DFT results

stibnite antimony(III) sulfide, vanadium on the antimony site (3-fold site), 1/16 substitution; DFT-PBEsol; cell spin magnetic moment: 2 μ_B; largest single-site spin moment (m_max): 2.233 μ_B
W3B2 (P4/mbm); DFT (r2SCAN); atomic volume: 11 Å^3/atom